Calculations on the (11-20) surface of La2Pt3PdSn2 [P3m1] (6.9 Å film) with r²SCAN yield a ⟨dNN⟩ of 2.778 angstrom, a film thickness measured between the outermost atomic centers of 4.697 angstrom and a shortest interatomic distance of 2.651 angstrom. With r2SCAN+SOC, we obtain for the neutral point defect Ru_Pt in HfPtRuSi2 [I-4m2, no. 119] (relative to the pure elements, supercell of 45 atoms) a formation enthalpy of 0.13 eV. With r²SCAN, we obtain for the (010) facet of AlAs2In3N2 [Cm, no. 8] (t_film = 5.5 Å) a surface energy σ of 0.60 J/m². Calculations on a sheet of InGaSSe2 [R3m] (2 layers) with HSEsol (remark: doubtful: the run may have ended in a false, metastable or unconverged electronic or spin state) yield an electron affinity (EA) of 3.79 eV. With optPBE-vdW, we obtain for the neutral point defect N_C in CNTi6 [P-31c, no. 163] (supercell of 48 atoms) (remark: doubtful: the average over energy may be far from the value at the Fermi level itself, and can even change the other way) a density of electronic states g(E) within roughly 0.4 eV on either side of the Fermi level of 0.963 states/eV per atom. Calculations on the (10-10) facet of dizirconium silicide (Zr2Si) [P-62m, no. 189] (t_film = 19.0 Å) with AM05 yield a density of electronic states g(E) within roughly 0.2 eV on either side of the Fermi level of 0.830 states/eV per atom. With SevenNet-l3i5 (machine-learned potential), we obtain for Y2Cu2Ga [Cmmm] an E_f of -0.41 eV/atom. With r²SCAN, we obtain for CdIr4Mo11 [Immm, no. 71] (dopants on nearby sites) a density of electronic states g(E) within roughly 0.4 eV on either side of the Fermi level of 0.955 states/eV per atom.